Computed values

formula & space group & theory & mean distance d$_{avg}$ of the 8 nearest atoms from the Nb site [Å] \\
\hline
NbTa$_{2}$W$_{5}$ & Pm & r²SCAN & 2.784 \\